DFT results

- non-crystalline Ga-Zn oxide of metal composition Ga:Zn = 1:1, O atom (bonded to 2 Ga and 1 Zn at 1.83 to 2.03 Å) (the higher in coupling of 2 such), defect-free, quenched sample 6: DFT (r2SCAN) (remark: such values missed their lab check; a learned potential made the glass) quadrupole coupling C_Q of ¹⁷O 5.18 MHz, field-gradient asymmetry η 0.08